N dangling bond (back-bonded to two Si atoms) with added F near the Si₃N₄/Si(001) interface, distance from interface 2 into the amorphous Si₃N₄: 1.4 Å by HISS (remark: one site in one model; the site was built around H, so may be tight; a lower structure may be missing; not checked against measurements) → binding energy with respect to atomic F (positive = exothermic binding), q = 0 → 0 2.60 eV, binding energy relative to an isolated F atom with the Fermi level at the Si valence band maximum (positive = bound) 2.44 eV, E_b vs. free F atom (E_F at Si midgap, positive if bound) 1.74 eV, binding energy E_b with respect to a free F atom (E_F at the Si CBM, E_b > 0 if bound) 1.04 eV
interfacial N dangling bond backed by two Si and one Ga, with F added, in Si₃N₄ on the polar faces of GaN, 1.3 Å from the Ga-face GaN (0001) interface (interface 1) into the amorphous Si₃N₄ by DFT-HSE06 (remark: one site in one model; the site was built around H, so may be tight; a lower structure may be missing; the passivant doesn't stay bonded at the defect; the defect moves or rebonds away from this site; not checked against measurements) → binding energy with respect to atomic F (positive = exothermic binding), q = -1 → -1 2.20 eV, energy released on binding a free F atom with the Fermi level in the middle of the GaN band gap 2.44 eV, fluorine binding energy referenced to the isolated atom in the n-type limit (Fermi energy at the CBM of GaN, positive if favorable) 4.05 eV
C replacing O, with added F, close to the interface of the a-SiO₂/a-InGaZnO₄ heterostructure, model no. 2, distance from interface 1 into the amorphous InGaZnO₄: 6.6 Å by DFT-r2SCAN (remark: one site in one model; includes a wider rearrangement of the stack; an unsure charge correction; not checked against measurements) → binding energy of F relative to a free F atom (positive if bound), Fermi level at the VBM of amorphous InGaZnO₄ 2.23 eV, binding energy with respect to atomic F (positive = exothermic binding) at E_F = E_V + E_g/2 of amorphous InGaZnO₄ 2.99 eV